Calculated properties

| Crystal | Symmetry | Case | Functional | Remark | Largest shift of a host atom [Å] |
|---|---|---|---|---|---|
| Al6PAs3Sb2 | Pm | Li_i^{0} center, 24-atom cell | r²SCAN | - | 0.132 |
| KRhTe2 | R-3m | O_i^{0} center, 28-atom cell | r²SCAN | - | 0.251 |
| Mg4Au5Al | P4/mmm | neutral B interstitial, 40-atom cell | r²SCAN | - | 0.417 |
| Rb2Mn3Se4 | Ibam | neutral Mn interstitial, 36-atom cell | r²SCAN | not the ground state | 0.178 |
| zinc-blende GaSb | F-43m | neutral Li interstitial, 32-atom cell | r²SCAN | - | 0.085 |
| PbRuTeO6 | P312 | Li_i^{0} center, 27-atom cell | GGA-PBEsol | - | 0.159 |
| Ti3Al3Si2C4 | P-3m1 | Ti_Al^{0} center (6-fold site), 48-atom cell | r²SCAN | doubtful: the cells may differ in a second way, such as a distortion that only some of them made, so their differences needn't come from the stated change | 0.166 |
| SnGe5C2 | P1 | V_Sn^{0} center, 32-atom cell | r²SCAN | - | 0.661 |
| YSc3In2N6 | P3m1 | neutral F interstitial, 48-atom cell | r²SCAN | - | 2.690 |
| In2Al2NAs3 | Amm2 | V_Al^{0} center, 32-atom cell | r²SCAN | - | 0.511 |
| MgCdZn8Te10 | P1 | neutral H interstitial, 40-atom cell | r²SCAN | - | 0.069 |
| Mg4SnSiO8 | C2/m | O_i^{0} center, 28-atom cell | HSE06 | - | 0.491 |
| TiIrAl3 | Pm-3m | B_i^{0} center, 30-atom cell | r²SCAN | - | 0.036 |
| TiCo2Al2 | I4/mmm | H_i^{0} center, 25-atom cell | r²SCAN | - | 0.065 |
| Mo3VS6Se2 | P-6m2 | neutral H interstitial, 36-atom cell | r2SCAN+rVV10 | - | 0.053 |
| InGa7As8 | Pm | H_i^{0} center, 32-atom cell | r²SCAN | - | 0.417 |